Q: What does r2SCAN give for a Ga atom (bonded to 4 O; 3.90 Å from the defect) at interstitial H (charge -1; as a hydroxyl; nearest metals Zn at 2.3 Å, Ga at 2.5 Å, In at 2.7 Å, In at 3.0 Å and Ga at 3.1 Å) in amorphous 2:3:1 indium-gallium-zinc oxide (remark: such values missed their lab check; a learned potential made the glass; it may ionize in a larger cell; metals trap two of the electrons, and in HSE06 such forms are almost never as stable as charge +1; includes a lasting rearrangement of the glass)?
A: The C_Q(⁷¹Ga) is -13.0 MHz and the asymmetry parameter of the nuclear quadrupole interaction is 0.37.

Q: What does r2SCAN with semicore states give for a Ga atom (bonded to 4 O at 1.81 to 1.87 Å) in amorphous Ga-Zn mixed oxide with a molar Ga-to-Zn ratio of 1:2 (quenched structure 3, no defects) (remark: such values missed their lab check; a learned potential made the glass)?
A: The C_Q(⁷¹Ga) is -15.9 MHz.

Q: What does LAK on r2SCAN geometries give for a Ga atom (bonded to 5 O at 1.84 to 2.07 Å) in amorphous In-Ga mixed oxide with a molar In-to-Ga ratio of 1:2 (quenched structure 4, no defects) (remark: such values missed their lab check; a learned potential made the glass)?
A: The C_Q(⁷¹Ga) is -19.4 MHz.

Task: estimate the LAK on r2SCAN geometries result for a Ga atom (bonded to 4 O at 1.80 to 1.86 Å) (the lower in coupling of 2 such) in amorphous 1:3:2 indium-gallium-zinc oxide (quenched structure 6, no defects) (remark: such values missed their lab check; a learned potential made the glass).
Answer: C_Q(⁷¹Ga) -10.3 MHz